{"formula": "VCu2", "sg": "Cmcm", "case": "keeping the VAu2 lattice", "xc": "DFT (PBEsol)", "magnetic moment [μB per atom]": 0.00}